Crystal, Space group, System, Method, Remark, Overall reaction energy per atom removed [eV]
"fluorinated rutile SnO2(110), with 9.3 F per nm²", -, "reaction Sn* + 4 F* + H(Me2amd)(g) → Sn vacancy + SnF3(Me2amd)(g) + HF(g) (Me2amd = N,N'-dimethylacetamidinate) at a top Sn atom (originally bonded to 5 O and 1 F), 1.29 nm² cell", r2SCAN+rVV10, this method missed its lab check on which materials etch; sensitive to the slab's thickness, 5.29
β-ZrF4(100) bearing one additional ZrF4 unit, -, "reaction Zr* + 4 F* + Hacnac(g) → ZrF3(acnac)(g) + HF(g) (acnac = 4-iminopent-2-en-2-olate) at the added Zr atom (originally bonded to 6 F), 1.54 nm² slab cell", ωB97M-V//r2SCAN+rVV10, r2SCAN+rVV10 missed its lab check on which materials etch, 1.85
"(010) surface of fluorinated β-Ga2O3, 11.6 F atoms/nm²", -, "reaction Ga* + 3 F* + en(g) → Ga vacancy + GaF3(en)(g) (en = ethylenediamine) at a top Ga atom (originally bonded to 3 F and 2 O), 1.37 nm² slab cell", HSE06-D3(BJ)//r2SCAN+rVV10, "not checked against measurements; the surface is metastable, as it has a lower form", 2.34
ZnF2(110) with one added ZnF2 unit, -, "reaction Zn* + 2 F* + 2 CH3OH(g) → Zn(OCH3)2(g) + 2 HF(g) at the added Zn atom (originally bonded to 5 F), 1.65 nm² slab cell", RPBE//r2SCAN+rVV10, r2SCAN+rVV10 missed its lab check on which materials etch, 1.55
six-coordinated surface site of GaF3(01-12), -, "reaction Ga* + 3 F* + SiBr4(g) → Ga vacancy + GaF2Br(g) + SiFBr3(g) at a top Ga atom (originally bonded to 6 F), 2.01 nm² slab cell", rev-vdW-DF2//r2SCAN+rVV10, r2SCAN+rVV10 missed its lab check on which materials etch, 2.59
amorphous HfOF2 (a-HfOF2), -, "reaction Hf* + 4 F* + 4 HI(g) → Hf vacancy + HfI4(g) + 4 HF(g) at a top Hf atom (originally bonded to 6 F), 1.39 nm² slab cell", ωB97M-V//r2SCAN+rVV10, r2SCAN+rVV10 missed its lab check on which materials etch; one site of one small amorphous model, 4.42
bulk SrF2, Fm-3m, etch reaction SrF2(s) + 2 C2H6(g) → Sr(C2H5)2(g) + 2 HF(g), rev-vdW-DF2//r2SCAN+rVV10, only r2SCAN+rVV10 has a lab check's verdict, 9.87
(100) surface of HfF4, -, "reaction Hf* + 4 F* + 4 CH3COOH(g) → Hf vacancy + Hf(CH3COO)4(g) + 4 HF(g) at a top Hf atom (originally bonded to 6 F), 1.52 nm² slab cell", RPBE//r2SCAN+rVV10, r2SCAN+rVV10 missed its lab check on which materials etch, 2.21
(110) surface of CuCl, -, "reaction Cu* + Cl* + PEt3(g) → Cu vacancy + CuCl(PEt3)(g) at a top Cu atom (originally bonded to 3 Cl), 1.60 nm² slab cell", rev-vdW-DF2//r2SCAN+rVV10, "not checked against measurements; the whole slab distorted, so it may not be the real surface", 0.10
"fluorinated bixbyite Y2O3(111), with 3.1 F per nm²", -, "reaction Y* + 3 F* + SiI4(g) → Y vacancy + YF2I(g) + SiFI3(g) at a top Y atom (originally bonded to 3 O and 3 F), 1.94 nm² cell", r2SCAN+rVV10, this method missed its lab check on which materials etch, 8.18
LaCl3 bulk phase, P63/m, etch reaction LaCl3(s) + CH3OH(g) → LaCl2(OCH3)(g) + HCl(g), HSE06-D3(BJ)//r2SCAN+rVV10, only r2SCAN+rVV10 has a lab check's verdict, 4.11
fivefold-coordinated site on ScF3(100), -, "reaction Sc* + 3 F* + 2 CF3COOH(g) → Sc vacancy + ScF(CF3COO)2(g) + 2 HF(g) at a top Sc atom (originally bonded to 5 F), 1.62 nm² slab cell", r2SCAN+rVV10, this method missed its lab check on which materials etch; includes a rearrangement of the surface; the vacancy's form may be peculiar to r2SCAN+rVV10, 4.94
5-fold site of α-AlF3(01-12), -, "reaction Al* + 3 F* + 2 Htfac(g) → Al vacancy + AlF(tfac)2(g) + 2 HF(g) (tfac = trifluoroacetylacetonate) at a top Al atom (originally bonded to 5 F), 1.92 nm² slab cell", rev-vdW-DF2//r2SCAN+rVV10, r2SCAN+rVV10 missed its lab check on which materials etch, 3.94
"fluorinated anatase TiO2(101), with 10.3 F per nm²", -, "reaction Ti* + 4 F* + 4 HNMe2(g) → Ti vacancy + Ti(NMe2)4(g) + 4 HF(g) at a top Ti atom (originally bonded to 4 O and 2 F), 1.16 nm² cell", HSE06-D3(BJ)//r2SCAN+rVV10, r2SCAN+rVV10 missed its lab check on which materials etch, 7.48
fluorinated (-111)-oriented slab of monoclinic HfO2 with 18.3 × 10¹⁴ fluorine atoms per cm², -, "reaction Hf* + 4 F* + 4 SiBr4(g) → Hf vacancy + HfBr4(g) + 4 SiFBr3(g) at a top Hf atom (originally bonded to 6 F; already out on the surface, 6.3 Å from its lattice site), surface: rebuilt, cell area: 1.31 nm²", HSE06-D3(BJ)//r2SCAN+rVV10, "r2SCAN+rVV10 missed its lab check on which materials etch; the surface has many rebuilt forms, and lower ones may exist; the surface is metastable, as it has a lower form", 1.26
fluorinated α-phase Al2O3(0001) with 10.2 F per square nanometre, -, "reaction Al* + 3 F* + 2 PEt3(g) → Al vacancy + AlF3(PEt3)2(g) at a top Al atom (originally bonded to 3 F and 3 O), surface: rebuilt, cell area: 1.37 nm²", r2SCAN+rVV10, "not checked against measurements; the surface has many rebuilt forms, and lower ones may exist", 2.33